Simulation summary

- ligand substitution [Sn(H2O)5]²⁺ + C2H8N2 ⇄ [Sn(C2H8N2)(H2O)2]²⁺ + 3 H2O in aqueous medium, ligand, in any protonation state: ethylenediamine: ωB97M-V/C-PCM//B3LYP-D4 with no outer waters (remark: the same calculation in ωB97M-V/SMD missed its lab check) log10 of the complex formation constant at 25 °C 16.9
- the aqueous equilibrium [Ru(H2O)6]³⁺ + NO3⁻ ⇌ [Ru(NO3)(H2O)5]²⁺ + H2O, ligand, in any protonation state: nitrate: ωB97M-V/SMD//B3LYP-D4 with no outer waters (remark: this method missed its lab check; the method's mean absolute error on like measurements is 8.1 log units) log10 of the complex formation constant at 25 °C 6.3, standard Gibbs energy of reaction (Δ_rG°) at 25 °C -36.0 kJ mol⁻¹
- solution equilibrium Cl^- + [V(H2O)6]^3+ <=> [VCl(H2O)5]^2+ + H2O with water as the solvent: ωB97M-V/C-PCM//B3LYP-D4 with no outer waters (remark: the same calculation in ωB97M-V/SMD missed its lab check) log10 of the complex formation constant at 25 °C 13.4
- solution-phase equilibrium NO3⁻ + [Mg(H2O)6]²⁺ ⇌ [Mg(NO3)(H2O)5]⁺ + H2O (solvent: water), ligand, in any protonation state: nitrate: ωB97M-V/SMD//B3LYP-D4 with no outer waters (remark: this method missed its lab check; the method's mean absolute error on like measurements is 8.1 log units) log10 of the complex formation constant at 25 °C 0.5, standard Gibbs energy of reaction (Δ_rG°) at 25 °C -2.8 kJ mol⁻¹
- reaction [Fe(H2O)6]²⁺(aq) + F⁻(aq) ⇌ [FeF(H2O)5]⁺(aq) + H2O: ωB97M-V/SMD//B3LYP-D4 with 12 explicit outer waters (remark: this method missed its lab check; the method's mean absolute error on like measurements is 1.8 log units) log10 of the complex formation constant at 25 °C 4.2, standard Gibbs energy of reaction (Δ_rG°) at 25 °C -24.1 kJ mol⁻¹
- Cl⁻ coordination to aqueous [NbCl5(H2O)] forming [NbCl6]⁻ with loss of H2O: LC-ωPBE-D3(BJ)/SMD//B3LYP-D4 with no outer waters (remark: the same calculation in ωB97M-V/SMD missed its lab check; the method's mean absolute error on like measurements is 8.8 log units) log10 of the complex formation constant at 25 °C 10.9
- [CuF(H2O)5]⁺(aq) + F⁻(aq) ⇌ [CuF2(H2O)4](aq) + H2O: ωB97M-V/SMD//B3LYP-D4 with no outer waters (remark: this method missed its lab check; the method's mean absolute error on like measurements is 8.1 log units) log10 of the complex formation constant at 25 °C 13.3, standard Gibbs energy of reaction (Δ_rG°) at 25 °C -75.9 kJ mol⁻¹
- the aqueous equilibrium [In(H2O)6]³⁺ + C3H4N2 ⇌ [In(C3H4N2)(H2O)5]³⁺ + H2O, ligand, in any protonation state: pyrazole: ωB97M-V/C-PCM//B3LYP-D4 with no outer waters (remark: the same calculation in ωB97M-V/SMD missed its lab check; a structure keeps a stray imaginary mode) log10 of the complex formation constant at 25 °C 5.9
- reaction [Ru(H2O)6]³⁺ + C2H6O7P2²⁻ ⇌ [Ru(C2H6O7P2)(H2O)4]⁺ + 2 H2O in aqueous solution, ligand, in any protonation state: 1-hydroxyethane-1,1-diphosphonate: ωB97M-V/SMD//B3LYP-D4 with 12 explicit outer waters (remark: this method missed its lab check; the method's mean absolute error on like measurements is 1.8 log units) log10 of the complex formation constant at 25 °C 8.4, standard Gibbs energy of reaction (Δ_rG°) at 25 °C -48.2 kJ mol⁻¹
- NH2OH binding to [Pd(NH2OH)(H2O)3]²⁺ in water (giving [Pd(NH2OH)2(H2O)2]²⁺ + H2O), ligand, in any protonation state: hydroxylamine: ωB97M-V/C-PCM//B3LYP-D4 with no outer waters (remark: the same calculation in ωB97M-V/SMD missed its lab check) log10 of the complex formation constant at 25 °C 10.4
- the aqueous equilibrium [Pt(H2O)4]²⁺ + C2H8N2 ⇌ [Pt(C2H8N2)(H2O)2]²⁺ + 2 H2O, ligand, in any protonation state: ethylenediamine: ωB97M-V/SMD//B3LYP-D4 with 12 explicit outer waters (remark: this method missed its lab check; the method's mean absolute error on like measurements is 1.8 log units; a structure keeps a stray imaginary mode) log10 of the complex formation constant at 25 °C 27.8, standard Gibbs energy of reaction (Δ_rG°) at 25 °C -158.8 kJ mol⁻¹
- the aqueous equilibrium [Ga(H2O)6]³⁺ + C4H4NO2⁻ ⇌ [Ga(C4H5NO2)(OH)(H2O)4]²⁺ + H2O, ligand, in any protonation state: succinimidate: ωB97M-V/SMD//B3LYP-D4 with 12 explicit outer waters (remark: this method missed its lab check; the method's mean absolute error on like measurements is 1.8 log units; a structure keeps a stray imaginary mode) log10 of the complex formation constant at 25 °C 4.6, standard Gibbs energy of reaction (Δ_rG°) at 25 °C -26.5 kJ mol⁻¹
- the aqueous equilibrium [Co(C3H4N2)(H2O)5]²⁺ + C3H4N2 ⇌ [Co(C3H4N2)2(H2O)4]²⁺ + H2O, ligand, in any protonation state: imidazole: ωB97M-V/SMD//B3LYP-D4 with no outer waters (remark: this method missed its lab check; the method's mean absolute error on like measurements is 8.1 log units) log10 of the complex formation constant at 25 °C 3.5, standard Gibbs energy of reaction (Δ_rG°) at 25 °C -20.1 kJ mol⁻¹
- solution-phase equilibrium CH2N5⁻ + [Cu(H2O)6]²⁺ ⇌ [Cu(CH2N5)(H2O)5]⁺ + H2O (solvent: water), ligand, in any protonation state: 5-aminotetrazolate: r2SCAN-D4/SMD//B3LYP-D4 with 12 explicit outer waters (remark: the same calculation in ωB97M-V/SMD missed its lab check; the method's mean absolute error on like measurements is 1.9 log units; a structure keeps a stray imaginary mode) log10 of the complex formation constant at 25 °C 6.0
- complexation equilibrium [Cd(H2O)7]²⁺ + C2O4²⁻ ⇌ [Cd(C2O4)(H2O)4] + 3 H2O in water, ligand, in any protonation state: oxalate: PBE0-D3(BJ)/SMD//B3LYP-D4 with 12 explicit outer waters (remark: the same calculation in ωB97M-V/SMD missed its lab check; the method's mean absolute error on like measurements is 2.2 log units) log10 of the complex formation constant at 25 °C 8.2
- aqueous-phase complex formation equilibrium [In(H2O)6]³⁺ + C3H3N2⁻ ⇄ [In(C3H4N2)(OH)(H2O)4]²⁺ + H2O, ligand, in any protonation state: pyrazole: PBE0-D3(BJ)/SMD//B3LYP-D4 with no outer waters (remark: the same calculation in ωB97M-V/SMD missed its lab check; the method's mean absolute error on like measurements is 8.8 log units) log10 of the complex formation constant at 25 °C 25.0
- solution-phase equilibrium NO3⁻ + [Pd(H2O)4]²⁺ ⇌ [Pd(NO3)(H2O)3]⁺ + H2O (solvent: water), ligand, in any protonation state: nitrate: ωB97M-V/SMD//B3LYP-D4 with no outer waters (remark: this method missed its lab check; the method's mean absolute error on like measurements is 8.1 log units) log10 of the complex formation constant at 25 °C 4.9, standard Gibbs energy of reaction (Δ_rG°) at 25 °C -28.1 kJ mol⁻¹
- solution-phase equilibrium H2PO4⁻ + [Ru(H2PO4)(H2O)5]²⁺ ⇌ [Ru(H2PO4)2(H2O)4]⁺ + H2O (solvent: water), ligand, in any protonation state: phosphate: ωB97M-V/SMD//B3LYP-D4 with no outer waters (remark: this method missed its lab check; the method's mean absolute error on like measurements is 8.1 log units) log10 of the complex formation constant at 25 °C 11.5, standard Gibbs energy of reaction (Δ_rG°) at 25 °C -65.9 kJ mol⁻¹
- the aqueous equilibrium [Ni(HO2)(H2O)5]⁺ + HO2⁻ ⇌ [Ni(HO2)2(H2O)4] + H2O, ligand, in any protonation state: peroxide: ωB97M-V/SMD//B3LYP-D4 with no outer waters (remark: this method missed its lab check; the method's mean absolute error on like measurements is 8.1 log units) log10 of the complex formation constant at 25 °C 7.5, standard Gibbs energy of reaction (Δ_rG°) at 25 °C -42.7 kJ mol⁻¹
- complex formation in water (S2O3²⁻ + [Fe(H2O)6]³⁺ ⇌ [Fe(S2O3)(H2O)5]⁺ + H2O), ligand, in any protonation state: thiosulfate: LC-ωPBE-D3(BJ)/SMD//B3LYP-D4 with no outer waters (remark: the same calculation in ωB97M-V/SMD missed its lab check; the method's mean absolute error on like measurements is 8.8 log units) log10 of the complex formation constant at 25 °C 20.5
- the aqueous equilibrium [Co(H2O)6]²⁺ + C2H3O2⁻ ⇌ [Co(C2H3O2)(H2O)5]⁺ + H2O, ligand, in any protonation state: acetate: PBE0-D3(BJ)/SMD//B3LYP-D4 with no outer waters (remark: the same calculation in ωB97M-V/SMD missed its lab check; the method's mean absolute error on like measurements is 8.8 log units) log10 of the complex formation constant at 25 °C 7.7
- the aqueous equilibrium [Hg(H2O)6]²⁺ + NH3 ⇌ [Hg(NH3)(H2O)5]²⁺ + H2O: ωB97M-V/C-PCM//B3LYP-D4 with no outer waters (remark: the same calculation in ωB97M-V/SMD missed its lab check) log10 of the complex formation constant at 25 °C 11.4
- NH2OH binding to [Fe(H2O)6]²⁺ in water (giving [Fe(NH2OH)(H2O)5]²⁺ + H2O), ligand, in any protonation state: hydroxylamine: ωB97M-V/SMD//B3LYP-D4 with no outer waters (remark: this method missed its lab check; the method's mean absolute error on like measurements is 8.1 log units) log10 of the complex formation constant at 25 °C 1.1, standard Gibbs energy of reaction (Δ_rG°) at 25 °C -6.4 kJ mol⁻¹
- the aqueous equilibrium [Ag(NH3)(H2O)]⁺ + NH3 ⇌ [Ag(NH3)2]⁺ + H2O: r2SCAN-D4/SMD//B3LYP-D4 with 12 explicit outer waters (remark: the same calculation in ωB97M-V/SMD missed its lab check; the method's mean absolute error on like measurements is 1.9 log units) log10 of the complex formation constant at 25 °C 3.0
- aqueous-phase substitution reaction [Au(H2O)2]⁺ + C3H4N2 → [Au(C3H4N2)(H2O)]⁺ + H2O, ligand, in any protonation state: imidazole: ωB97M-V/C-PCM//B3LYP-D4 with no outer waters (remark: the same calculation in ωB97M-V/SMD missed its lab check) log10 of the complex formation constant at 25 °C 15.6
- reaction [Bi(H2O)8]³⁺ + C6H4O2²⁻ ⇌ [Bi(C6H4O2)(H2O)3]⁺ + 5 H2O in aqueous solution, ligand, in any protonation state: catecholate: DLPNO-CCSD(T)/CBS//B3LYP-D4 plus ωB97M-V/SMD solvation with no outer waters (remark: the same calculation in ωB97M-V/SMD missed its lab check; the method's mean absolute error on like measurements is 9.5 log units) log10 of the complex formation constant at 25 °C 48.2
- aqueous equilibrium [Al(H2O)6]³⁺ + C6H5O7³⁻ ⇌ [Al(C6H5O7)(H2O)3] + 3 H2O, ligand, in any protonation state: citrate: ωB97M-V/C-PCM//B3LYP-D4 with no outer waters (remark: the same calculation in ωB97M-V/SMD missed its lab check) log10 of the complex formation constant at 25 °C 54.0
- solution-phase equilibrium C3H3N2⁻ + [Pt(H2O)4]²⁺ ⇌ [Pt(C3H4N2)(OH)(H2O)2]⁺ + H2O (solvent: water), ligand, in any protonation state: imidazole: PBE0-D3(BJ)/SMD//B3LYP-D4 with no outer waters (remark: the same calculation in ωB97M-V/SMD missed its lab check; the method's mean absolute error on like measurements is 8.8 log units) log10 of the complex formation constant at 25 °C 36.5
- formation of [Ga(C2H3N3)(H2O)5]³⁺ from [Ga(H2O)6]³⁺ and C2H3N3 in water with loss of H2O, ligand, in any protonation state: 1,2,3-triazole: PBE0-D3(BJ)/SMD//B3LYP-D4 with 12 explicit outer waters (remark: the same calculation in ωB97M-V/SMD missed its lab check; the method's mean absolute error on like measurements is 2.2 log units) log10 of the complex formation constant at 25 °C -1.0
- the aqueous equilibrium [Co(H2O)6]²⁺ + CHO2⁻ ⇌ [Co(CHO2)(H2O)5]⁺ + H2O, ligand, in any protonation state: formate: ωB97M-V/C-PCM//B3LYP-D4 with no outer waters (remark: the same calculation in ωB97M-V/SMD missed its lab check) log10 of the complex formation constant at 25 °C 10.6
- the aqueous equilibrium [Zn(H2O)6]²⁺ + CH3S⁻ ⇌ [Zn(CH3S)(H2O)4]⁺ + 2 H2O, ligand, in any protonation state: methanethiolate: PBE0-D3(BJ)/SMD//B3LYP-D4 with 12 explicit outer waters (remark: the same calculation in ωB97M-V/SMD missed its lab check; the method's mean absolute error on like measurements is 2.2 log units; a structure keeps a stray imaginary mode) log10 of the complex formation constant at 25 °C 9.2
- the aqueous equilibrium [Cu(H2O)4]⁺ + C4H5NO4²⁻ ⇌ [Cu(C4H5NO4)(H2O)]⁻ + 3 H2O, ligand, in any protonation state: L-aspartate: ωB97M-V/SMD//B3LYP-D4 with 12 explicit outer waters plus a DLPNO-CCSD(T) correction found without them (remark: the same calculation in ωB97M-V/SMD missed its lab check; the method's mean absolute error on like measurements is 2.3 log units) log10 of the complex formation constant at 25 °C 12.1